First-principles data

| Compound | Case | Method | Remark | Segregation energy from a substitutional site in bulk CuAl2 (negative if bound) [eV] |
|---|---|---|---|---|
| Ti substituting for Al at the coincidence interface of Al-terminated θ-CuAl2(001) with Ti(0001) | substitution at the most compressed Al site, one solute atom every 1.08 nm², surface cells coinciding 3:15, rotation angle 15°, Ti strained 0.1%/-3.6% | r2SCAN meta-GGA | not checked against measurements; an idealized interface, with no sites tried inside the Ti; the partner has distorted; the host has moments that may be an artifact; the interface was relaxed in a higher electronic state | 0.73 |